Computed values

Task: estimate the SCAN+rVV10 result for ScBrCl2 (P1).
Answer: mixing enthalpy with respect to R-3 ScBr3 and R-3 ScCl3 3.320 meV atom⁻¹